First-principles data

r2SCAN with spin–orbit coupling gives trigonal AgAsSeO6 (P312) (remark: The undoped crystal's own electrons and holes change the coefficient by 10 μV/K or more up to 10¹⁸ per cm³ at 600 K and up to 10¹⁹ at 900 K, and the second set's often at heavier doping and lower temperature too. Those values, of which some even have their sign reversed, hang on the gap, and on giving electrons and holes the same relaxation time. r2SCAN usually makes a gap too narrow. HSE06 gives these bands a gap of 1.97 eV) a ni at 600 K of 1.5e+17 cm⁻³ and a ni at 900 K of 2.9e+18 cm⁻³.

r2SCAN+U predicts that Rb3MnO3 (P21/c) (at 300 K) has an ω at 50% κph accumulation of 32 cm^-1 and an ω at 90% κph accumulation of 268 cm^-1.

DFT (r2SCAN) gives CuPt-ordered GaAlAs2 (R3m) a largest linear electro-optic coefficient of 2.11 pm/V, a maximum n³r of 65.1 pm/V and a maximum n³r/ε with ε along the applied field of 5.51 pm/V.

DFT (r2SCAN) gives monoclinic InGaTe3 (Cc) a refractive index for polarisation parallel to the b-axis of 3.024, a refractive index for light polarized at θ = 73° from z and φ = 180° from x of 3.077 and a refractive index for light polarized at θ = 17° from z and φ = 0° from x of 3.196.

r2SCAN+rVV10 gives monoclinic Sn3O4 (tritin tetroxide) (P2_1/c) (T/K = 600) an ω at 50% κph accumulation of 43 cm^-1 and an ω at 90% κph accumulation of 142 cm^-1.

DFT (r2SCAN) predicts that the tellurium 3d core state in tetragonal Hf3Te2 (I4/mmm) (reference: NiTe2, in space group 164) has a binding energy with respect to EF of 572.87 eV, a XPS binding energy shift of 0.25 eV, an initial-state contribution to the binding energy shift of -0.41 eV and a relaxation contribution to the binding energy shift of 0.66 eV.

DFT (r2SCAN) gives Ca2ScOsO6 (P21/c) (at 600 K) an a-axis κph within one 100 nm crystallite of 2.7 W/(m·K), an intragranular κ_lat along the b axis (grain size 100 nm) of 2.8 W/(m·K) and a phonon thermal conductivity in the c direction inside one 100 nm grain of 2.8 W/(m·K).

r2SCAN with spin–orbit coupling gives holes in Ag2CdZn3Ga2S8 (P1) a (PF/τ)_max (300 K) of 9.5 ×10¹⁰ W/(m K² s), a (PF/τ)_max (600 K) of 22 ×10¹⁰ W/(m K² s) and a (PF/τ)_max (900 K) of 28 ×10¹⁰ W/(m K² s).

hybrid DFT (HSE06) predicts that orthorhombic Hf2N2S (Immm) has a high-frequency relative permittivity of 6.58, an index of refraction of 2.56, a birefringence of 0.387, a below-bandgap Fresnel reflectance of 0.193 and an electronic dipole polarizability of 12.9 Å³ per formula unit.

DFT (r2SCAN) gives Li10PbSi2O10 (C2/m) (remark: without LO-TO splitting) an ω_max(Γ) of 990 cm^-1.

DFT (r2SCAN) predicts that orthorhombic Cu2SiSe2S (Cmc2_1) has an rms atomic displacement of copper per Cartesian direction at 0 K of 0.053 Å, an rms atomic displacement of silicon per Cartesian direction at 0 K of 0.049 Å, an rms atomic displacement of selenium per Cartesian direction at 0 K of 0.042 Å and an rms atomic displacement of sulfur per Cartesian direction at 0 K of 0.049 Å.

DFT (r2SCAN) gives monoclinic Pb2Ti4O9F2 (C2/m) an energy above hull (E_hull) of 0.0 meV per atom, an E_coh of 6.01 eV atom⁻¹, a calculated density of 6.18 g/cm^3 and a ΔHf (incl. SOC) of -2.927 eV atom⁻¹.

r2SCAN+rVV10 gives monoclinic Cu2HgSnTe2S2 (C2) an average on-site harmonic force constant for copper of 62 N/m, an average on-site harmonic force constant for mercury of 64 N/m, an average on-site harmonic force constant for tin of 164 N/m, an average on-site harmonic force constant for tellurium of 118 N/m and an average on-site harmonic force constant for sulfur of 127 N/m.

r2SCAN with spin–orbit coupling predicts that p-type conduction in monoclinic KAuCl4 (potassium gold(III) chloride) (P2_1/c) (remark: The undoped crystal's own electrons and holes change the coefficient by 10 μV/K or more up to 10¹⁸ per cm³ at 900 K, and the second set's often at heavier doping and lower temperature too. Those values hang on the gap, and on giving electrons and holes the same relaxation time. r2SCAN usually makes a gap too narrow. HSE06 gives these bands a gap of 2.59 eV; The holes are so heavy that they may hop rather than move in bands, which the calculation assumes) has an absolute Seebeck coefficient S(T = 300 K) at doping level N = 1e+18 cm⁻³ of 671 μV/K, an absolute Seebeck coefficient S(T = 300 K) at doping level N = 1e+19 cm⁻³ of 473 μV/K, an absolute Seebeck coefficient S(T = 300 K) at doping level N = 1e+20 cm⁻³ of 276 μV/K and an absolute Seebeck coefficient S(T = 300 K) at doping level N = 1e+21 cm⁻³ of 85 μV/K.

DFT (r2SCAN) predicts that ZnAl2Se3S (P1) has a cv at 298 K of 0.403 J/g·K.

r2SCAN and HSE06 predicts that monoclinic Ag2CuMgF6 (P2_1/c) has a total (electronic + ionic) dielectric constant of 8.6.

HSE06 with spin–orbit coupling gives holes in β-Ga2Se3 (Cc) a (PF/τ)_max (300 K) of 6.6 ×10¹⁰ W/(m K² s), a (PF/τ)_max (600 K) of 17 ×10¹⁰ W/(m K² s) and a (PF/τ)_max (900 K) of 26 ×10¹⁰ W/(m K² s).

r2SCAN+rVV10 predicts that MnPS3 (P-31m) (at 300 K) has an ω at 50% κph accumulation of 43 cm^-1 and an ω at 90% κph accumulation of 96 cm^-1.

DFT (r2SCAN) predicts that EuOF (R-3m) has a maximum phonon frequency of 539 cm^-1, an ωLO,max at Γ of 539 cm^-1, a DOS-weighted average phonon frequency ωav of 267 cm^-1, a first-moment Debye temperature of 512 K, a largest phonon band gap of 0 cm^-1 and a zero-point energy of 49.7 meV per atom.

DFT (r2SCAN) predicts that trigonal CuGaSe2 (copper gallium selenide) (P3m1) (remark: without LO-TO splitting) has an ω_max(Γ) of 277 cm^-1. Experiment gives CuGaSe2 (chalcopyrite, I-42d) a highest zone-centre phonon of 273 cm⁻¹ (single crystal, E mode, Raman).

r2SCAN+rVV10 predicts that rhombohedral PtSe2 (platinum diselenide) (R-3m) has a maximum phonon frequency of 234 cm^-1, a DOS-weighted average phonon frequency ωav of 166 cm^-1, a first-moment Debye temperature of 319 K, a largest phonon band gap of 0 cm^-1, a zero-point energy of 30.9 meV per atom and a cv at 298 K of 0.200 J/g·K.

HSE06 with spin–orbit coupling predicts that p-type conduction in rhombohedral pyrochlore La3Zn2Sb3O14 has an absolute Seebeck coefficient S(T = 900 K) at doping level N = 1e+18 cm⁻³ of 752 μV/K, an absolute Seebeck coefficient S(T = 900 K) at doping level N = 1e+19 cm⁻³ of 554 μV/K, an absolute Seebeck coefficient S(T = 900 K) at doping level N = 1e+20 cm⁻³ of 356 μV/K and an absolute Seebeck coefficient S(T = 900 K) at doping level N = 1e+21 cm⁻³ of 163 μV/K.

DFT (r2SCAN) predicts that cubic Ni2TaAl (Fm-3m) has a Tc (μ* = 0.10) of 5.2 K and a Tc (μ* = 0.16) of 3.2 K.

DFT (r2SCAN) gives cubic Sr3Ir4Ga4 (I-43m) an energy of the highest-frequency phonon mode of 33 meV.